Simulation summary

Within HSE06 hybrid DFT, Li2AgF3 in P-3m1 is found to have a calculated band gap of 3.90 eV.

HfTi2SnS8 in P3m1 (at 2 GPa) was studied in r2SCAN+rVV10, where its calculated band gap equals 0.54 eV.

Si2C3 in Imma (on the lattice of Ge2C3) was studied in optB88-vdW, where its calculated band gap equals 0.00 eV.

Within DD-RSH-CAM, SiP2O7 (silicon pyrophosphate) in P6_3/m is found to have a calculated band gap of 11.16 eV.